First-principles data

We ran PBEsol on IrNiW2 (Pmmm) and found that its formation energy per atom is -0.12 eV/atom.
When C6MoNb3Ta2 (P3m1) is calculated with LDA (remark: doubtful: it includes the strain energy of another functional's geometry), the formation energy per atom is -0.55 eV/atom.
We ran optB86b-vdW on WTiCAl (R3m) (remark: doubtful: it includes the strain energy of another functional's geometry) and found that its formation energy per atom is -0.41 eV/atom.
When Al3AsSb2 (P3m1) is calculated with PBEsol, the formation energy per atom is -0.18 eV/atom.
We ran r2SCAN on NaCl-type stannous sulfide (remark: doubtful: it includes the strain energy of another functional's geometry) and found that its formation energy per atom is -0.41 eV/atom. When SnS (Pnma) is measured, the formation enthalpy is -100 kJ/mol (298 K).
When BaO6SrZr2 (Pmm2) is calculated with SevenNet-0 (machine-learned potential), the formation energy per atom is -3.25 eV/atom.
When ZrSiO4 (zirconium(IV) silicate) (F-43m) is calculated with PBEsol (remark: doubtful: it includes the strain energy of another functional's geometry), the formation energy per atom is -3.00 eV/atom. Experimentally, ZrSiO4 (zircon, I41/amd) has a formation enthalpy of -2033.4 kJ/mol (298 K).
When K2Na2V2O7 (P63/mmc) is calculated with PBE+U, the formation energy per atom is -2.23 eV/atom.
When AlInGa2O6 (R3) is calculated with PBEsol, the formation energy per atom is -2.15 eV/atom.
We ran PBE on Tb3Co6Sn5 (Immm) and found that its formation energy per atom is -0.35 eV/atom.
When La4PdCuO8 (C2/m) is calculated with r2SCAN (remark: doubtful: it includes the strain energy of another functional's geometry), the formation energy per atom is -2.70 eV/atom.
We ran PBE on Mo3P (trimolybdenum phosphide) (I-42m) (remark: doubtful: it includes the strain energy of another functional's geometry) and found that its formation energy per atom is -0.36 eV/atom.
We ran MACE-MPA-0 (machine-learned potential) on CGeNbSn (P3m1) and found that its formation energy per atom is 0.50 eV/atom.
When GaLiO6Ti2 (P4/mmm) is calculated with PBE, the formation energy per atom is -2.08 eV/atom.
We ran PET-MAD-S 1.6 (machine-learned potential) on C4Ge4PbSi7 (P3m1) (remark: doubtful: it includes the strain energy of another functional's geometry) and found that its formation energy per atom is 0.26 eV/atom.
When Nb2TaTi (Pmmm) is calculated with PET-OMAD-S (machine-learned potential), the formation energy per atom is 0.03 eV/atom.
We ran AM05 on AlInN3Sc (P3m1) (remark: doubtful: it includes the strain energy of another functional's geometry) and found that its formation energy per atom is -1.10 eV/atom.
When CaO2Sn (P4mm) is calculated with PBEsol+D3(BJ) (remark: doubtful: it relaxed to a cell whose proportions differ from the given one's by over 8%), the formation energy per atom is -2.16 eV/atom.
We ran PBE on Co3Ru2W (P3m1) (remark: doubtful: it includes the strain energy of another functional's geometry) and found that its formation energy per atom is 0.22 eV/atom.
When In4Se3S (P3m1) is calculated with PBE+D3(BJ), the formation energy per atom is -0.50 eV/atom.
When CoGePdSi (Pmn2_1) is calculated with r2SCAN (remark: doubtful: it includes the strain energy of another functional's geometry), the formation energy per atom is -0.30 eV/atom.
We ran PBE on OSrTeZn (Cmcm) (remark: doubtful: it includes the strain energy of another functional's geometry) and found that its formation energy per atom is -1.35 eV/atom.
We ran PBE+D3(BJ) on InGaAl2Sb4 (Cm) (remark: doubtful: it includes the strain energy of another functional's geometry) and found that its formation energy per atom is -0.07 eV/atom.
We ran SevenNet-0 (machine-learned potential) on SSb (P6_3/mmc) and found that its formation energy per atom is 0.05 eV/atom.